Computed values

* zircon-type HfSiO₄, point defect Sb_Hf, net spin 1 μB at charge -4 and 0 μB at charge -5: HISS (remark: one charge is never the lowest (negative U); it has rearranged away from the named sites; an unsure charge correction; such values missed their lab check) vertical photoionization energy for electron emission from charge state -5 2.31 eV, Eem^vert (h⁺ capture, initial q = -5) 5.90 eV
* bixbyite In2O3 (space group Ia-3), Sn on In's site next to a vacancy of O, on the In site with 6 O neighbours at a mean 2.19 Å, net spin 0 μB at charge +3 and 1 μB at charge +2: HSE06 hybrid DFT (remark: one charge is never the lowest (negative U); the pair isn't bound at some charges; such energies were too low in their lab check) vertical photoionization energy for electron emission from charge state +2 0.98 eV
* h-BN (space group P63/mmc), Al on B's site, net spin 0 μB at charge 0 and 1 μB at charge -1: r2SCAN meta-GGA (remark: one charge is never the lowest (negative U); such energies were too low in their lab check) vertical photoionization energy for electron emission from charge state -1 2.08 eV, Eem^vert (h⁺ capture, initial q = -1) 2.71 eV
* baddeleyite-type HfO₂, C_O–La_Hf pair, on the O site with 4 Hf neighbours at a mean 2.20 Å, net spin 0 μB at charge -1 and 1 μB at charge -2, in a metastable form at charge -2: r2SCAN meta-GGA (remark: a lower electronic state was found; such energies were too low in their lab check) vertical photoionization energy for electron emission from charge state -2 3.37 eV